Simulation summary

Within rev-vdW-DF2, an ordered monolayer of the carboxylic acid C12H24O2 (R-COOH → RCOO* + ½ H2, R = undecyl) on bare RuAl(110) surface (molecules packed at 5.32 per nm², 2 to a cell) (remark: this kind of calculation missed its lab check; r2SCAN+rVV10's magnetism here may be an artefact; such tilts were far too large) is found to have a mean tilt of the tails from the surface normal of 28 degrees.
An ordered monolayer of the amine C10H6F17N (R-NH2 → RNH2*, R = 1H,1H,2H,2H-perfluorodecyl) on bare MgO(100) surface (molecules packed at 3.79 per nm², 2 to a cell) was studied in rev-vdW-DF2 (remark: this kind of calculation missed its lab check; such tilts were far too large), where its mean tilt of the tails from the surface normal equals 24 degrees.
Within rev-vdW-DF2, an ordered monolayer of the carboxylic acid C5H10O2 (R-COOH → RCOO* + ½ H2, R = butyl) on unpassivated (001) face of β-Mo2N (molecules packed at 3.69 per nm², 2 to a cell) (remark: this kind of calculation missed its lab check; r2SCAN+rVV10's magnetism here may be an artefact; such tilts were far too large) is found to have a mean tilt of the tails from the surface normal of 69 degrees.
Within rev-vdW-DF2, an ordered monolayer of the phosphonic acid C11H26NO3P (R-PO(OH)2 → RPO3H* + H*, R = 11-aminoundecyl, H* on a surface anion) on bare rutile TiO2(110) (molecules packed at 3.49 per nm², 2 to a cell) (remark: this kind of calculation missed its lab check; sensitive to the slab's thickness; such tilts were far too large; protons moved, so the layer isn't quite the equation's product) is found to have a mean tilt of the tails from the surface normal of 51.5 degrees.
An ordered monolayer of the sulfonic acid C18H38O3S (R-SO3H → RSO3* + H*, R = octadecyl, H* on a surface anion) on bare GaN(10-10) surface (molecules packed at 2.43 per nm², 2 to a cell) was studied in rev-vdW-DF2 (remark: this kind of calculation missed its lab check; such tilts were far too large), where its mean tilt of the tails from the surface normal equals 64 degrees.
An ordered monolayer of the thiol C11H22S (R-SH → RS* + ½ H2, R = undec-10-enyl) on bare Ni(111) (5.5 molecules per nm², 2 per cell) was studied in rev-vdW-DF2 (remark: this kind of calculation missed its lab check; such tilts were far too large), where its mean tilt of the tails from the surface normal equals 20.5 degrees.
Within rev-vdW-DF2, an ordered monolayer of C6H6O (R-OH → RO* + H*, R = phenyl, H* on a surface anion) on bare AlN(10-10) surface (molecules packed at 4.32 per nm², 2 to a cell) (remark: this kind of calculation missed its lab check; such tilts were far too large) is found to have a mean tilt of the tails from the surface normal of 38 degrees.
Within rev-vdW-DF2, an ordered monolayer of the sulfonic acid C8H18O3S (R-SO3H → RSO3* + ½ H2, R = octyl) on bare Pt(111) substrate (molecules packed at 4.28 per nm², 2 to a cell) (remark: this kind of calculation missed its lab check; such tilts were far too large; includes a rearrangement of the surface) is found to have a mean tilt of the tails from the surface normal of 40 degrees.